Calculated properties

Task: estimate the DD-PBE0 on HSE06 geometries result for Y on Hf's site next to interstitial Cu in monoclinic HfO2 (P21/c) (charge -1, spin 1/2, about C1 symmetry, nucleus: Hf with 7 O at 2.04 to 2.26 Å, 4.28 Å from the atom with the most spin) (remark: hardly checked against measurements for such a metal; this charge is never the stable one; the orbital term is left out, and may be large; the isotropic part lacks core polarization).
Answer: isotropic ¹⁷⁷Hf hyperfine coupling a 41.2 MHz and axial ¹⁷⁷Hf hyperfine coupling b (A∥ = a + 2b) 1.29 MHz